r²SCAN gives Ta2Co2RuIrZn2 (P-4m2, No. 115) a Co–Zn nearest-neighbor distance of 2.62 angstrom, a Ru–Zn nearest-neighbor distance of 2.62 angstrom, a Ta–Co nearest-neighbor distance of 2.62 angstrom and a Ta–Ir nearest-neighbor distance of 2.63 angstrom. r²SCAN gives the Mg-Au-In compound Mg3Au4In7 (C2/m, No. 12) an Au–In nearest-neighbor distance of 2.75 angstrom, a Mg–Au nearest-neighbor distance of 2.77 angstrom and a dNN(In–In) of 3.09 angstrom. r²SCAN+U+rVV10 gives C4H6NiO6 (P21/c, No. 14) a H–O nearest-neighbor distance of 1.00 angstrom, a H–C nearest-neighbor distance of 1.09 angstrom, a C–O nearest-neighbor distance of 1.26 angstrom and a Ni–O nearest-neighbor distance of 2.00 angstrom. r²SCAN+U gives bismuth copper fluoride (BiCu2F6) (P-1, No. 2) a Cu–F nearest-neighbor distance of 1.92 angstrom and a Bi–F nearest-neighbor distance of 2.25 angstrom. r²SCAN predicts that the Hf-Fe-Co compound Hf4FeCo2 (R-3m, No. 166) has a Hf–Co nearest-neighbor distance of 2.67 angstrom and a Hf–Fe nearest-neighbor distance of 2.71 angstrom. r²SCAN predicts that Cu3CrTe3S (R3m, No. 160) has a Cr–S nearest-neighbor distance of 2.22 angstrom, a Cu–S nearest-neighbor distance of 2.28 angstrom and a Cr–Te nearest-neighbor distance of 2.56 angstrom. r²SCAN gives orthorhombic langbeinite-type K2Ca2(SO4)3 a S–O nearest-neighbor distance of 1.47 angstrom, a Ca–O nearest-neighbor distance of 2.30 angstrom and a K–O nearest-neighbor distance of 2.71 angstrom. r²SCAN gives V6CrCo (Cmmm) a V–Cr nearest-neighbor distance of 2.48 angstrom, a dNN(V–V) of 2.50 angstrom and a V–Co nearest-neighbor distance of 2.52 angstrom.